Calculated properties

| formula | symmetry | functional | remark | highest zone-center phonon [cm-1] |
|---|---|---|---|---|
| gold(II) sulfate | No. 82 | MACE-MPA-0 (machine-learned potential) | without LO-TO splitting | 914 |
| Mg2HgCdSe4 | No. 156 | DFT (PBEsol) | without LO-TO splitting | 300 |